First-principles data

* Co₃Fe₅Pd₂ (P4/mmm, No. 123): LDA (remark: doubtful) density of states within about 0.2 eV of the Fermi level 0.870 states/eV per atom